Simulation summary

## tetragonal Pb5SnS6 (P4/mmm)
PET-MAD-S 1.6 (machine-learned potential) results
formation energy: -0.7 eV per atom

## orthorhombic HfTi2N (Cmc21)
vdW-DF-C09 results
remark: doubtful: it includes the strain energy of another functional's geometry
formation energy: -1.2 eV per atom

## Ag4SiGeS2Te4 (Cm), 1 + 1 superlattice
DFT (PBEsol) results
formation energy: -0.1 eV per atom

## tetragonal Ag2AlGaS4 (I-4), 1 + 1 superlattice
r2SCAN meta-GGA results
formation energy: -0.8 eV per atom